First-principles data

the V impurity in Al at T = 600 K was studied in r2SCAN, where its solute misfit volume equals -3.06 Å3.